Computed values

[DFT-PBEsol] monoclinic Hf2PtGe (P2_1/m), (001) biaxial strain, ε = +1.5%: electronic density of states near the Fermi level (within about 0.2 eV) = 0.656 states/eV per atom, strain energy = 5.157 meV per atom, average in-plane stress (tensile positive) = 2.790 GPa
[r²SCAN+rVV10] trigonal Fe2Ga2S5 (P-3m1) (remark: not the ground state; doubtful: the cell isn't fully relaxed): electronic density of states near the Fermi level (within about 0.2 eV) = 0.591 states/eV per atom, DOS spin polarization near E_F = -99.99 %
[DFT-r2SCAN] TiPd2Ag4 (C2/m), +1% uniaxial strain along [010]: electronic density of states near the Fermi level (within about 0.2 eV) = 0.452 states/eV per atom
[DFT-PBEsol] hexagonal Mo2InC (P6_3/mmc): electronic density of states near the Fermi level (within about 0.2 eV) = 0.629 states/eV per atom
[DFT-PBEsol] Nb4HgAlC2 (P-6m2): electronic density of states near the Fermi level (within about 0.2 eV) = 0.386 states/eV per atom
[DFT-PBEsol] monoclinic Y3Ni4Zn2 (C2/m), in the Sc3Ni4Zn2 lattice: electronic density of states near the Fermi level (within about 0.2 eV) = 0.472 states/eV per atom
[DFT-PBEsol] trigonal Y2Pt3PdAl2 (P3m1), under uniaxial strain of -0.5% in the [0001] direction: electronic density of states near the Fermi level (within about 0.2 eV) = 0.522 states/eV per atom, strain energy = 0.181 meV per atom, uniaxial stress (tension positive) = -0.682 GPa
[vdW-DF-cx] tetragonal MoNiCuAl (P4mm): electronic density of states near the Fermi level (within about 0.2 eV) = 0.511 states/eV per atom, mean Fermi velocity ⟨v_F⟩ = 4.599 10⁵ m/s
[WC] cubic TiFe4In (F-43m) (remark: doubtful): electronic density of states near the Fermi level (within about 0.2 eV) = 0.692 states/eV per atom, DOS spin polarization near E_F = 5.65 %, maximum site-projected spin moment = 1.708 μ_B
[vdW-DF3-opt2] tetragonal Ca2Ir4CdSi3 (P-4m2): electronic density of states near the Fermi level (within about 0.2 eV) = 0.327 states/eV per atom
[DFT-r2SCAN] Zr6GeSb (Pm-3), on the lattice of Nb6GeSb: electronic density of states near the Fermi level (within about 0.2 eV) = 1.020 states/eV per atom
[DFT-HSE06] orthorhombic V2Ga (Cmcm): electronic density of states near the Fermi level (within about 0.2 eV) = 0.506 states/eV per atom
[vdW-DF3-opt2] Ti2SiGe (Pmc21): electronic density of states near the Fermi level (within about 0.2 eV) = 0.288 states/eV per atom
[DFT-HSE06] rock-salt HgO, input structure in space group I4/mmm: electronic density of states near the Fermi level (within about 0.2 eV) = 0.273 states/eV per atom, mean Fermi velocity ⟨v_F⟩ = 3.119 10⁵ m/s, relative energy (rocksalt phase = 0) = 0.00 meV per atom
[vdW-DF3-opt1] A15 V3Ge (Pm-3n), +0.5% uniaxial strain along [110]: electronic density of states near the Fermi level (within about 0.2 eV) = 1.560 states/eV per atom, strain energy = -0.110 meV per atom, uniaxial stress (tension positive) = 0.243 GPa
[WC] rhombohedral AuVS2 (R-3m), at 15 gigapascals: electronic density of states near the Fermi level (within about 0.2 eV) = 0.391 states/eV per atom, mean Fermi velocity ⟨v_F⟩ = 3.996 10⁵ m/s